Q: What does DFT-HSE06 give for B$_{7}$N$_{2}$P$_{2}$As$_{3}$ in Cm, #8?
A: The calculated energy gap is 1.37 eV.

Task: estimate the DSH result for PbGeGa$_{2}$F$_{10}$ in C2, #5.
Answer: calculated energy gap 7.26 eV

Task: estimate the DFT-HSE06 result for Cd$_{3}$Zn$_{4}$Te$_{7}$ in Cm, #8.
Answer: formation energy -0.60 eV per atom

Q: What does PET-OMat-S (machine-learned potential) give for LuFeSi in P4/nmm?
A: The bulk modulus K is 99 GPa.

Q: What does rev-vdW-DF2 give for Sr$_{2}$TeBr$_{2}$ in R$\bar{3}$m, #166 (remark: without LO-TO splitting)?
A: The highest phonon wavenumber at q = 0 (without LO–TO splitting) is 158 cm^-1.

Task: estimate the DFT-PBEsol result for NbCo$_{2}$ in P6$_{3}$/mmc, #194 (-1.5% uniaxial strain along [0001]).
Answer: average transverse strain 0.458 %

Q: What does r2SCAN+D3(BJ) give for CaTiCl6 in R-3m (remark: doubtful: it relaxed to a cell whose proportions differ from the given one's by over 8%)?
A: The lowest optical-branch frequency at the BZ center (negative for an imaginary mode) is -34.09 cm^-1, the average ε$_{∞}$ is 2.854, the orientationally averaged refractive index in the long-wavelength limit is 1.690 and the refractive index difference n$_{e}$ − n$_{o}$ is 0.157.

Task: estimate the DFT-HSE06 result for Pd$_{6}$Cu$_{2}$Zn in Fmmm, #69.
Answer: V/N 14.1 Å3/atom

Q: What does TASK give for ordered Mg$_{0.5}$Zn$_{0.5}$S in Pmc2$_{1}$, #26?
A: The conduction-band effective mass is 0.30 m_0.

Q: What does HSE06+D3 give for C5H5Cl3Zr in P21/m (at 1.5 GPa)?
A: The V/N is 13.9 Å3/atom.

Task: estimate the r2SCAN+D3(BJ) result for C$_{3}$H$_{4}$I$_{2}$O$_{2}$ in P2$_{1}$/c, #14 (at 1 GPa).
Answer: calculated smallest valence-to-conduction band gap at the same k-point 2.888 eV

Q: What does DFT-HSE06 give for Sc$_{4}$NiAu$_{2}$Ga in R$\bar{3}$m, #166?
A: The V/N is 18.5 Å3/atom.

Task: estimate the DFT (LDA) result for BaFePtO6 in P-31c (no spin) (remark: doubtful: it includes the strain energy of another functional's geometry).
Answer: energy relative to the ferromagnetically initialized state 309.8 meV per Fe atom

Task: estimate the DFT-r2SCAN result for NbRh$_{2}$Zn in Fm$\bar{3}$m, #225.
Answer: density of states N(E) averaged over approximately E$_{F}$ ± 0.2 eV 0.732 states/eV per atom and average Fermi velocity 2.895 10⁵ m/s

Q: What does BEEF-vdW give for KZnP in P$\bar{6}$m2, #187?
A: The bulk modulus K is 36 GPa.

Q: What does SevenNet-0 (machine-learned potential) give for Fe$_{2}$NiPd in P4/mmm, #123?
A: The single-crystal elastic constant C44 is 78.58 GPa, the isotropic Poisson ratio (VRH) is 0.357, the longitudinal acoustic velocity (polycrystalline average) is 4.343 km s⁻¹, the transverse wave speed c$_{T}$ in a polycrystalline solid is 2.047 km s⁻¹ and the elastic Debye temperature θ$_{D}$ is 296.6 K.

Task: estimate the DFT-r2SCAN result for Ta$_{3}$Nb$_{4}$Co$_{6}$ in R$\bar{3}$m, #166 (+0.75% biaxial strain in the (0001) plane).
Answer: cell length a 4.993 Å, unit cell dimension c 25.65 Å, mass density 11.41 g/cm³, mean nearest-neighbor separation 2.529 Å, minimum first-shell distance around Co 2.433 Å and maximum distance from Co to its first-shell neighbors 3.014 Å

Task: estimate the DFT-PBEsol result for MnCo$_{2}$Al$_{4}$ in R$\bar{3}$m, #166.
Answer: V/N 13.1 Å3/atom

Q: What does r2SCAN+D3(BJ) give for In$_{4}$S$_{2}$Se$_{3}$Te in Pm, #6?
A: The V/N is 26.6 Å3/atom.

Q: What does DFT-PBEsol give for Zr$_{2}$Sn in I4/mcm, #140?
A: The formation energy is -0.50 eV per atom.

Q: What does PBE+U give for Rb$_{2}$Ni$_{2}$ZnO$_{4}$ in C2/c, #15?
A: The calculated lowest unoccupied minus highest occupied band energy on the Brillouin-zone sampling grid (can exceed the band gap, 0 if smaller than 0.1 eV) is 1.67 eV.

Q: What does DFT-HSE06 give for Ru$_{2}$CuNiAl$_{4}$ in P4mm, #99?
A: The density of states N(E) averaged over approximately E$_{F}$ ± 0.2 eV is 0.241 states/eV per atom, the modulus of rigidity (Hill average) is 100.8 GPa, the Young's modulus (Voigt–Reuss–Hill average) is 253.5 GPa, the single-crystal elastic constant C11 is 293.3 GPa, the single-crystal elastic constant C12 is 131.0 GPa and the single-crystal elastic constant C13 is 101.6 GPa.

Q: What does MEAM (force field) give for Cr$_{3}$Fe$_{5}$ in Cmmm, #65?
A: The V/N is 11.9 Å3/atom.

Q: What does DFT-HSE06 give for In7P2As3Sb2 in Cm?
A: The calculated energy gap is 0.18 eV.